First-principles data

When monoclinic B2 Ir3 Pa1 (#12) is calculated with r²SCAN, the maximum on-site magnetic moment is 0.46 Bohr magnetons, the magnetization is 0.00 T, the modulus of the electron spin polarization P(E$_{F}$) is 0.0 % and the energy change from FM to the most stable non-FM ordering is -1016 meV per magnetic atom.
We ran r²SCAN (Freysoldt) on fourfold vacancy in polar HfO2 at Δμ(O) = −4.13 eV and found that its relaxation energy (1st e⁻) is 1.16 eV and its BE is 0.000 eV.
We ran r²SCAN on GaAs grown at 600 °C (anion share 0.42) with Be at a doping level of 10^18.1 cm⁻³ (remark: an upper limit) and found that its log₁₀ of the concentration of compensating charges in cm⁻³ is 12.
When monoclinic Cs4 Ge1 O4 (#15) is calculated with B3LYP, the net spin moment is 0.00 μ_B/atom.
When the (010) surface plane of orthorhombic Ir2 Ni6 P1 Pa2 (#38) is calculated with RPBE, the E$_{ads}$(N) from RPBE is -1.11 eV.
We ran r²SCAN on cubic In1 Pd2 Tm1 (#225) and found that its volumetric mass density is 11.05 g cm⁻³, its E$_{hull}$ (compound itself excluded from the hull) is -35 meV atom⁻¹ and its N(E$_{F}$) is 0.45 per eV per atom.
We ran r²SCAN on TbNi2As2 (P4/nmm) and found that its mean atomic volume is 15.9 A^3/atom.
We ran RPBE on the (101) surface of LaRhCuSn2 (P4/nmm) (remark: on (101), nearest to Rh) and found that its activation barrier E$_{a}$ for dissociating gaseous H$_{2}$ on the surface, calculated with the RPBE functional is 0.18 eV, its transition-state energy E$_{TS}$ for dissociative adsorption of H$_{2}$ with the RPBE functional is 0.10 eV and its RPBE dissociative adsorption energy of H$_{2}$ (adjacent fragments) is -0.03 eV.